Formula & Space group & Case & Functional & Calculated bandgap [eV] \\
\hline
PN2Br5 & P1 & - & DD-RSH-CAM & 3.1 \\
Sr3CaO8 & P2 & - & HSE06 & 5.1 \\
Ga2IBr3 & Cm & - & HSE06+D3(BJ) & 3.2 \\
Cu2SnBr6 & R-3 & at 2 GPa & r²SCAN+D3(BJ) & 0.6 \\
α-PbBiVO5 & - & - & HSE06 & 4.0 \\
Zn3STeSe & Cc & - & HSE06 & 2.4 \\
KAgF2 & R-3m & - & BEEF-vdW & 2.7 \\
SrBaAgBi & F-43m & - & HSE12s & 0.2 \\
Sr2ZnO2ClBr & I4mm & - & HSE06 & 3.1 \\
In2Al3AsP4 & R3m & - & MGGAC & 2.0 \\
PbN3Cl & P2_1/m & - & HISS & 4.2 \\
LuLi2GaS4 & I-4 & - & HSE06 & 4.2 \\